YPtSi (Pnma), neutral Y interstitial, 24-atom cell, from the pure elements; PET-OMat-S (machine-learned potential); formation energy: 4.86 eV
ZrTi3Te8, neutral Ti vacancy in a sheet, 36-atom cell, from the pure elements; GGA-PBEsol (remark: doubtful); formation energy: 3.91 eV
V3Te2 (I4/mmm), neutral Te vacancy, 25-atom cell, Te-rich; PET-OMat-S (machine-learned potential) (remark: doubtful: it includes the strain energy of another functional's geometry); formation energy: 0.94 eV
aluminum niobate (C2/c, No. 15), neutral H at an interstitial site, 24-atom cell, from the pure elements; PET-OMat-S (machine-learned potential); formation energy: 0.50 eV
RuCu2Al3 (P4/mmm), neutral C interstitial, 24-atom cell, from the pure elements; vdW-DF3-opt2 (remark: doubtful: it includes the strain energy of another functional's geometry); formation energy: 2.81 eV
Sr3Ta2TiO9 (P-3m1), neutral Ti-on-Sr antisite (site 2 of 2), 45-atom cell, from the pure elements; r²SCAN+SOC; formation energy: 4.02 eV
K₂SiAs₂ (Ibam, No. 72), neutral vacant Si site, 30-atom cell, from the pure elements; HSE (remark: doubtful: it includes the strain energy of another functional's geometry); formation energy: 2.95 eV
Cd4S3Se (Pm), neutral Cd interstitial, 32-atom cell, from the pure elements; optB88-vdW (remark: doubtful: it includes the strain energy of another functional's geometry); formation energy: 2.01 eV
WPt₉In₂ (P4/mmm, No. 123), neutral vacant Pt site (site 2 of 4), 24-atom cell, from the pure elements; GGA-PBEsol; formation energy: 0.85 eV
ScZn₂ (P6̄2m, No. 189), neutral vacant Zn site (next to 3 Sc and 6 Zn), 27-atom cell, Sc-rich; GGA-PBEsol; formation energy: 0.69 eV
Ba₂Pt₆SnGe (C2/m, No. 12), neutral H at an interstitial site, 30-atom cell, from the pure elements; SCAN (remark: doubtful: it includes the strain energy of another functional's geometry); formation energy: -0.01 eV
Mg₅P₈ (C2/m, No. 12), neutral antisite Mg on the P sublattice (site 1 of 3), 26-atom cell, P-rich; HSE (remark: doubtful: it includes the strain energy of another functional's geometry); formation energy: 4.40 eV
InSeS (P21/c), neutral O interstitial, 24-atom cell, from the pure elements; AM05 (remark: doubtful: it includes the strain energy of another functional's geometry); formation energy: -0.33 eV
GaAl₂PSb₂ (P1, No. 1), neutral vacant Al site (site 4 of 4), 24-atom cell, from the pure elements; WC (remark: doubtful: it includes the strain energy of another functional's geometry); formation energy: 2.70 eV
Sn₃PtS₄Se₄ (Pm, No. 6), neutral vacant S site (site 1 of 4), 24-atom cell, from the pure elements; r²SCAN+D3(BJ); formation energy: 1.83 eV
YFe₂GeP (I4mm, No. 107), neutral antisite Ge on the P sublattice, 25-atom cell, from the pure elements; vdW-DF-cx (remark: doubtful: it includes the strain energy of another functional's geometry); formation energy: 1.69 eV